Mn2Co3Ge in P-3m1 by PET-OMat-S (machine-learned potential) => VRH shear modulus G 92.92 GPa, polycrystalline Young's modulus (Hill) 241.6 GPa, elastic modulus C$_{11}$ 349.9 GPa, elastic modulus C$_{12}$ 140.0 GPa, elastic modulus C$_{13}$ 115.0 GPa, elastic modulus C$_{33}$ 371.7 GPa
Co1 Mg4 in C2/c by EAM (force field) (remark: doubtful: it relaxed to a cell whose proportions differ from the given one's by over 8%) => VRH shear modulus G 11.35 GPa, polycrystalline Young's modulus (Hill) 31.37 GPa, ν$_H$ 0.382, polycrystalline longitudinal sound velocity 4.897 km s⁻¹, S-wave velocity of the polycrystalline material 2.138 km s⁻¹, Debye temperature Θ$_D$ from the average sound velocity 261.0 K
Be1 Cu1 Ga1 S4 Zn1 in I$\bar{4}$ by PET-MAD-S 1.6+D3(BJ) (machine-learned potential) => VRH shear modulus G 40.54 GPa, polycrystalline Young's modulus (Hill) 105.1 GPa, maximum zone-centre phonon frequency ω$_{max}$ of the modelled cell 543.3 1/cm, E$_{mix}$ (ref. Be$_2$CuGaS$_4$ and Zn$_2$CuGaS$_4$, both I$\bar{4}$2m) -7.871 meV atom⁻¹, ν$_H$ 0.296, polycrystalline longitudinal sound velocity 5.901 km s⁻¹
Mg1 P2 Sr2 in Cmc2$_1$ by PET-OMat-S (machine-learned potential) => VRH shear modulus G 27.99 GPa, polycrystalline Young's modulus (Hill) 69.03 GPa, maximum zone-centre phonon frequency ω$_{max}$ of the modelled cell 309.1 1/cm, ν$_H$ 0.233, polycrystalline longitudinal sound velocity 5.016 km s⁻¹, S-wave velocity of the polycrystalline material 2.958 km s⁻¹
Au4 Bi3 Na2 Rb6 Sb1 in Cm by PET-OMat-S+D3(BJ) (machine-learned potential) => VRH shear modulus G 6.55 GPa, polycrystalline Young's modulus (Hill) 17.50 GPa, maximum zone-centre phonon frequency ω$_{max}$ of the modelled cell 166.2 1/cm, E$_{mix}$ (ref. Rb$_3$NaAu$_2$Sb$_2$ and Rb$_3$NaAu$_2$Bi$_2$, both Pm) 1.717 meV atom⁻¹, ν$_H$ 0.336, polycrystalline longitudinal sound velocity 2.055 km s⁻¹
Cl6 In1 Tl1 in C2 by vdW-DF-C09 => VRH shear modulus G 8.60 GPa, polycrystalline Young's modulus (Hill) 22.29 GPa, maximum zone-centre phonon frequency ω$_{max}$ of the modelled cell 267.8 1/cm, ν$_H$ 0.295
Cr4 In1 Mo1 V6 in Immm by SevenNet-l3i5 (machine-learned potential) => VRH shear modulus G 52.76 GPa, polycrystalline Young's modulus (Hill) 145.9 GPa, maximum zone-centre phonon frequency ω$_{max}$ of the modelled cell 303.4 1/cm, E$_{mix}$ (ref. V$_6$Cr$_5$In and V$_6$Mo$_5$In, both Immm) 5.490 meV atom⁻¹, ν$_H$ 0.382, polycrystalline longitudinal sound velocity 6.165 km s⁻¹
Ag3 As1 Cs1 P1 Rb2 in R3m by r²SCAN => VRH shear modulus G 11.19 GPa, polycrystalline Young's modulus (Hill) 29.11 GPa, E$_{mix}$ (ref. CsRb$_2$Ag$_3$As$_2$ and CsRb$_2$Ag$_3$P$_2$, both R$\bar{3}$m) 0.760 meV atom⁻¹, ν$_H$ 0.300, polycrystalline longitudinal sound velocity 2.788 km s⁻¹, S-wave velocity of the polycrystalline material 1.490 km s⁻¹
Ga1 N1 Zr2 in R3m by SevenNet-l3i5 (machine-learned potential) => VRH shear modulus G 49.66 GPa, polycrystalline Young's modulus (Hill) 134.8 GPa, elastic modulus C$_{11}$ 239.2 GPa, elastic modulus C$_{12}$ 147.3 GPa, elastic modulus C$_{13}$ 118.2 GPa, elastic modulus C$_{33}$ 187.4 GPa
Rh3 Ru11 in P3m1 by MACE-MPA-0 (machine-learned potential) => VRH shear modulus G 192.2 GPa, polycrystalline Young's modulus (Hill) 484.2 GPa, elastic modulus C$_{11}$ 641.5 GPa, elastic modulus C$_{12}$ 203.7 GPa, elastic modulus C$_{13}$ 188.6 GPa, elastic modulus C$_{33}$ 582.9 GPa
Au1 Ca3 Ge2 In3 in P$\bar{6}$2m by PET-MAD-S 1.6 (machine-learned potential) => VRH shear modulus G 38.41 GPa, polycrystalline Young's modulus (Hill) 93.47 GPa, elastic modulus C$_{11}$ 101.5 GPa, elastic modulus C$_{12}$ 32.03 GPa, elastic modulus C$_{13}$ 29.17 GPa, elastic modulus C$_{33}$ 111.9 GPa
Al2 Ga1 In2 P3 Sb2 in C2 by SevenNet-0+D3(BJ) (machine-learned potential) => VRH shear modulus G 21.44 GPa, polycrystalline Young's modulus (Hill) 57.54 GPa, maximum zone-centre phonon frequency ω$_{max}$ of the modelled cell 370.8 1/cm, E$_{mix}$ (ref. In$_3$Al$_2$P$_3$Sb$_2$ and Ga$_3$Al$_2$P$_3$Sb$_2$, both Imm2) 3.458 meV atom⁻¹, ν$_H$ 0.342, empirical Vickers hardness estimate 3.238 GPa